According to r2SCAN+rVV10, the (112̄0) SnNiMn surface [P6₃/mmc] (film thickness 6.5 Å) has a density of states within about 0.2 eV of the Fermi level of 0.562 states/eV per atom, a spin polarisation near the Fermi level of -27.10 % and a largest spin moment on one atom of 4.176 μB. At the rev-vdW-DF2 level, NbMoSe2Te2 [Cm] shows a density of states within about 0.2 eV of the Fermi level of 0.737 states/eV per atom. At the DFT (PBEsol) level, the (001) ZnCu₄Ni₄ surface [I4/mmm] (film thickness 5.3 Å) shows a density of states within about 0.2 eV of the Fermi level of 1.459 states/eV per atom. According to HSE06 hybrid DFT, a (0001) surface slab of Co₉WTa₂ (film thickness ~12 Å, {111}-oriented with respect to the parent cubic axes, Rh in place of the outermost Co) has a density of states within about 0.2 eV of the Fermi level of 0.436 states/eV per atom.